{"formula": "CdSn3Te4", "sg": "P4/mmm", "case": "Sb substituting for Sn (site 1 of 2), 1 in 12", "xc": "DFT-PBEsol", "ΔE_sub [eV]": 0.7}
{"formula": "Ti3Cr5 intermetallic", "sg": "#229", "xc": "mTASK", "remark": "doubtful", "N(E) within ~0.4 eV of E_F [states/eV per atom]": 1.117, "spin polarisation in the vicinity of the Fermi level [%]": -40.07, "maximum atom-resolved spin moment [Bohr magnetons]": 3.405}
{"formula": "indium gallium antimonide (In2Ga5Sb7)", "sg": "#119", "case": "Hg_Ga center (site 2 of 3), 1 out of 10", "xc": "r2SCAN+D3(BJ)", "remark": "doubtful: it includes the strain energy of another functional's geometry", "ΔE_sub [eV]": 1.0}
{"formula": "LaNiO6I(11-20) slab", "sg": "#149", "case": "7.8 Å thick layer", "xc": "SOGGA", "E_vac − E_VBM [eV]": 5.3}